HSE06-D3(BJ)//r2SCAN+rVV10 with a ωB97M-V cluster correction gives the reaction O-H* + B(OMe)3 → O-B(OMe)2* + MeOH (first ligand exchange) on α-cristobalite SiO2(101) surface with 4.9 single silanol groups/nm² (simulation box cross-sectional area: 1.63 nm2) (remark: not checked against measurements) an adsorption energy before reaction (negative if bound) of -0.94 eV, a reaction energy (from the separated reactants to the separated products) of -0.44 eV, a reaction energy (from the separated reactants to the adsorbed products, before desorption) of -0.76 eV and a desorption energy of the gaseous product of 0.32 eV. HSE06 predicts that a near-interface Si dangling bond with three Si back-bonds at HfSiO4/Si(001) (0.5 Å into the Si from interface 2, the lower (001) face of Si against HfSiO4, total charge 0, reaction: Si-H + HF → Si-F + H2) (remark: one path at one site in one model; not checked against measurements) has an energy of the initial state relative to the neutral passivated site alone and HF in the gas of -0.15 eV, an energy of the transition state relative to the neutral passivated site alone and HF in the gas of 1.37 eV, an energy of the final state relative to the neutral passivated site alone and HF in the gas of -0.56 eV and a reaction energy from separated reactants to separated products of -0.78 eV. r2SCAN predicts that a silicon antisite on the hafnium site in zircon-type HfSiO4 (overall spin moment 2 μB when the defect charge is +2, 1 μB when it is +1) (remark: the same atoms are lower as another defect; one charge would lose its carrier to a band; such values missed their lab check) has an effective phonon energy (charge +2, along the +2/+1 configuration coordinate) of 15 meV, a relaxation energy (charge +1, from the geometry of charge +2) of 0.49 eV, a Huang Rhys factor (charge +1, from the geometry of charge +2) of 12, an effective phonon energy (charge +1, along the +2/+1 configuration coordinate) of 22 meV and an emission width at 0 K (electron capture at charge +2) of 0.43 eV. r2SCAN ΔSCF on HSE06 geometries predicts that a Ga atom (bonded to 4 O at 1.89 to 2.01 Å and 1 S at 2.24 Å; bonded to the added S; 0.7 Å into the amorphous InGaZnO4 from the interface) at an O vacancy with added S (charge 0; 2.6 Å into the amorphous InGaZnO4 from the interface) in a stack of all-amorphous Al2O3-on-InGaZnO4 stack (remark: atoms' shifts narrowly missed their lab check; one small model of the interface) has a core-level Ga 2p binding-energy shift (relative to the mean line inside the amorphous InGaZnO4 without the defect) of -0.12 eV. PBE0-D3(BJ)/SMD//B3LYP-D4 gives the Ge–N bond-breaking step in wet etching of surface-oxidized germanium nitride by aqueous H2O2 (GeF3-NH2 cluster, no O–O scission) (3 additional explicit water molecules, 1 M etchant, associative mechanism) (remark: this method missed its lab check) a Gibbs energy of the fourth intermediate relative to the separated reactants (adduct, 25 °C) of -61.4 kJ/mol, a Gibbs energy of the fifth transition state relative to the separated reactants (Ge-N breaks and H transfer, 25 °C) of 19.2 kJ/mol and a Gibbs energy of the product complex relative to the separated reactants (25 °C) of -60.7 kJ/mol. r2SCAN gives Pb on Ga's site in wurtzite GaN (P63mc) (charge -1) a Bader charge of N (mean over 3 atoms 2.3 Å from the defect's centre) of -1.59 e, a Bader charge of N (one atom 2.4 Å from the defect's centre) of -1.62 e, a Bader charge of Ga (mean over 8 atoms 3.2 Å from the defect's centre) of 1.61 e, a Bader charge of Ga (mean over 3 atoms 3.3 Å from the defect's centre) of 1.61 e, a Bader charge of N (one atom 3.3 Å from the defect's centre) of -1.62 e and a Bader charge of N (mean over 3 atoms 4.9 Å from the defect's centre) of -1.62 e. LAK on r2SCAN geometries predicts that an O atom (bonded to 3 In and 1 Zn; 3.72 Å from the defect) at interstitial H (charge -1; as a hydroxyl; nearest metals Zn at 2.3 Å, Zn at 2.4 Å, Zn at 2.5 Å, Zn at 2.6 Å and In at 2.8 Å) in amorphous indium gallium zinc oxide with an atomic ratio of In:Ga:Zn = 2:1:3 (remark: such values missed their lab check; a learned potential made the glass; metals trap two of the electrons, and in HSE06 such forms are almost never as stable as charge +1; includes a lasting rearrangement of the glass) has a quadrupole coupling C_Q of ¹⁷O of -2.47 MHz. r2SCAN gives carbon in an interstitial position in TiSi2 (Cmcm, #63) (another low-lying configuration, carbon surrounded by 3 silicon and 2 titanium atoms, 1.77 Å from the nearest titanium position in the pristine host) a vibrational energy ħω of C in the fixed host (lowest of three modes) of 81 meV, a vibrational energy ħω of C in the fixed host (middle of three modes) of 83 meV and a vibrational energy ħω of C in the fixed host (highest of three modes) of 94 meV. PBE0-D3(BJ) on r2SCAN+rVV10 geometries gives the reaction Se-Se + H2 → Se-H + H-Se of one molecule with one Se-Se bond in amorphous phase of As2Se3 (single bond picked as typical, 2.36 Å, attacked Se with Se/As neighbour counts 1/1, leaving Se with Se/As counts 1/1, angle 97° to the bond) (remark: barely checked against measurements; a learned potential made the glass; other bonds change too; probably about 0.2 eV too low, to judge by coupled cluster on molecules) a transition-state energy (relative to the free gas and the empty glass) of 1.49 eV and an activation barrier (from the molecule's lowest state beside the bond) of 1.12 eV. r2SCAN predicts that an In atom (bonded to 6 O; to 5 O without the defect; 2.69 Å from the defect) at interstitial H (charge +1; as a hydroxyl; nearest metals Ga at 2.4 Å, Zn at 2.7 Å, In at 2.7 Å, Ga at 2.8 Å and In at 3.2 Å) in amorphous indium gallium zinc oxide with an atomic ratio of In:Ga:Zn = 3:2:1 (remark: such values missed their lab check, which had only other elements; a learned potential made the glass) has a quadrupole coupling C_Q of ¹¹⁵In of 285 MHz and a field-gradient asymmetry η of 0.80. r2SCAN on HSE06 geometries gives a complex of oxygen-site fluorine and yttrium-site calcium in cubic Y2O3 (Ia-3, #206) (charge -1, spin 1/2, on the Y site with 6 O at a mean 2.28 Å, about C1 symmetry, nucleus: Y with 6 O at 2.27 to 2.34 Å, 3.83 Å from the atom with the most spin) (remark: hardly checked against measurements for such a metal; the orbital term is left out, and may be large; the isotropic part lacks core polarization) an isotropic ⁸⁹Y hyperfine coupling a of -23.6 MHz and an axial ⁸⁹Y hyperfine coupling b (A∥ = a + 2b) of -1.33 MHz. r2SCAN predicts that an O atom (bonded to 2 In and 1 Zn; 2.95 Å from the defect) at an O vacancy with one H 4.0 Å away (charge -1; as H on metal; the missing O was bonded to 4 In; the metals nearest to the vacant site are In at 1.7 Å, In at 1.9 Å, In at 2.0 Å, Zn at 3.7 Å and Ga at 3.8 Å) in amorphous indium gallium zinc oxide with an atomic ratio of In:Ga:Zn = 4:1:1 (remark: not checked against measurements; a learned potential made the glass; metals trap two of the electrons, and in HSE06 such forms are almost never as stable as charge +1; without the cell's charged background, about 0.2 eV higher per unit of positive charge; with the core hole its sign may differ) has an initial-state O 1s binding-energy shift (relative to its element's mean in the defect-free film) of -0.28 eV and an initial-state O 1s binding-energy shift (relative to the same atom without the defect) of 0.04 eV. PBEsol on HSE06 geometries gives F on O's site next to P on Si's site in Si2N2O (Cmc21) (charge -1, spin 1/2, about C1 symmetry, nucleus: P with 3 N at 1.74 to 2.13 Å and 1 Si at 2.49 Å, part of the defect and with the most spin) (remark: this charge is never the stable one) a net spin on the atom (in its Voronoi cell) of 0.412 electrons. r2SCAN on HSE06 geometries gives Si on Hf's site next to Y on Hf's site in HfO2 (Pca21) (charge 0, spin 1/2, about C1 symmetry, nucleus: O with 2 Hf at 1.99 to 2.05 Å and 1 O at 2.19 Å, with the most spin) (remark: a lower, rearranged state exists; the electron may be partly the host's own) a quadrupole coupling eQVzz/h of ¹⁷O of -9.34 MHz and a net spin on the atom (in its Voronoi cell) of 0.564 electrons. G0W0@ωB97X-D3(BJ)//ωB97X-D3(BJ) gives gaseous InMeBr (name: bromo(methyl)indium) (remark: not checked against measurements) a binding energy of occupied level 1 (counted from the highest, with levels of like energy grouped) of 7.9 eV, a binding energy of occupied level 2 (counted from the highest, with levels of like energy grouped) of 9.9 eV, a binding energy of occupied level 3 (counted from the highest, with levels of like energy grouped) of 10.2 eV, a binding energy of occupied level 4 (counted from the highest, with levels of like energy grouped) of 10.2 eV, a binding energy of occupied level 5 (counted from the highest, with levels of like energy grouped) of 10.8 eV and a binding energy of occupied level 6 (counted from the highest, with levels of like energy grouped) of 12.9 eV. HSE06-D3(BJ)//r2SCAN+rVV10 gives the ligand transfer F* + GeCl4 → Cl* + GeFCl3, which hands Cl to a top Mg atom (originally bonded to 5 F) on MgF2(110) slab (periodic surface cell, 1.58 nm² in area) (remark: r2SCAN+rVV10 missed its lab check on barriers; the ligand ends on another atom; the products lie above the transition state; the saddle covers only part of the step) an overall barrier (largest rise from any state to a later one, desorption included) of 1.24 eV.